Simulation summary

Formula  Space group  System  Method  Remark  Result
Tl2At3  I41/amd  -  PET-MAD-S 1.6 (machine-learned potential)  -  compression modulus 21 GPa
TiAu₄  I4/m  -  LDA  -  DOS within ~0.2 eV of EF 0.703 states/eV per atom
HfSn₄S₁₀  C2/m  -  r2SCAN+rVV10  -  E_f -0.83 eV atom⁻¹
Sc3Te2Se  P-3m1  -  LDA  -  volume per atom 22.2 Å3/atom
Pd₂NiGe₄  R-3m  -  HSE12s+SOC  -  volume per atom 16.2 Å3/atom
Zn₃BiI₃  Pm  -  r2SCAN+D3(BJ)-ATM  -  E_f -0.52 eV atom⁻¹
Zn₄S₃Te  R3m  under uniaxial strain of -1.5% in the [0001] direction  LDA  -  calculated minimum direct band gap 0.270 eV
MgTaCo₂  P4/mmm  -0.8% isotropic strain within the (001) plane  r²SCAN  -  DOS within ~0.2 eV of EF 0.465 states/eV per atom; Fermi-surface average of vF 3.925 10⁵ m/s; spin polarisation near the Fermi level 44.47 %; largest single-site spin moment (m_max) 0.991 μ_B; E(ε) − E(0) 1.828 meV per atom; mean biaxial stress (tension positive) -2.550 GPa
NaAg₂PoF  P4/mmm  -  PET-MAD-S 1.6 (machine-learned potential)  doubtful: the cell and its end members may not have kept one structure  ΔH_mix relative to Na₃PoF (Pm-3m) and Ag₃PoF (Pm-3m) -30.81 meV per atom
MgYZnGe₂  P3m1  -  PBEsol  -  product of resistivity and electron mean free path in the ab plane 15.14 10⁻¹⁶ Ω m²; (ρλ)_c 14.82 10⁻¹⁶ Ω m²; Poisson's ratio νH in the Hill approximation 0.306; polycrystalline longitudinal sound velocity 4.608 km s⁻¹; transverse elastic wave velocity in the polycrystal 2.434 km s⁻¹; θD from the mean sound velocity 293.8 K
CdZn3S4  Amm2  +0.8% biaxial strain in the (001) plane  PBEsol  -  static εr 9.4
TaMoNiAl  F-43m  -  EAM (force field)  -  polycrystalline longitudinal sound velocity 4.084 km s⁻¹; transverse elastic wave velocity in the polycrystal 1.792 km s⁻¹; θD from the mean sound velocity 240.7 K